Within the Bethe-Salpeter equation for an X-ray absorption spectrum (on r2SCAN's bands), Sn₂Hg₃Rb₂S₈ (P2₁/c) (remark: at one of S's 4 sites) is found to have a BSE absorption cross-section at the first S K-edge peak of 0.39 Mb.